First-principles data

At the B3LYP-D4/C-PCM level, the aqueous cleavage of the Si-O bond of SiH2(SiH3)-OH (a cluster model of silicon) by HF with H3O⁺ (associative reaction path, 1 M etchant as a preformed complex, 3 added explicit waters) (remark: this method missed its lab check) shows a Gibbs energy rise at 25 °C (between the two points that set ωB97M-V's barrier) of 50.5 kJ/mol.

At the B3LYP-D4/C-PCM level, the aqueous cleavage of the Si-O bond of Si(OH)2(O⁻)-OSiH3 (a cluster model of SiO2 in an alkali) by water (3 additional explicit water molecules, pure water, associative mechanism) (remark: this method missed its lab check) shows a Gibbs energy rise at 25 °C (between the two points that set ωB97M-V's barrier) of 69.1 kJ/mol.

At the B3LYP-D4/C-PCM level, the aqueous cleavage of the Zr-O bond of Zr(OH)3-OZr(OH)3 (a cluster model of ZrO2) by H2PO4⁻ (3 further explicit waters, etchant at 1 mol/L, a path on which the metal first binds the new group) (remark: this method missed its lab check; the metal has fewer neighbors than in many solids, so may react far more easily than its film; the metal may hold too few waters; ωB97M-V's barriers on metals are below measured ones; forms with a further bridge, which can be much lower, were left out) shows a Gibbs energy rise at 25 °C (between the two points that set ωB97M-V's barrier) of 38.6 kJ/mol.

According to B3LYP-D4/C-PCM, the aqueous reaction between HF and Si(OH)₃-CH₂SiH₃ (a cluster analogue of SiC or SiCO) that breaks the Si–C linkage (no further explicit waters, etchant at 1 mol/L, associative path) (remark: this method missed its lab check) has a Gibbs energy rise at 25 °C (between the two points that set ωB97M-V's barrier) of 179.2 kJ/mol.